1. α-cristobalite SiO2(101) with 4.9 single silanols per nm², reaction O-Cu(hfac)* + H2O → O-Cu(OH)* + Hhfac (co-reactant's ligand exchange; following O-H* + Cu(hfac)2 → O-Cu(hfac)* + Hhfac; the grafted Cu is bonded to one O of the surface), 1.63 nm² cell: r²SCAN+rVV10 transition-state interatomic distance of the Cu–O bond broken in the reaction, larger of two values 2.31 angstrom, lower bound on the imaginary vibrational wavenumber of the transition state 456 cm⁻¹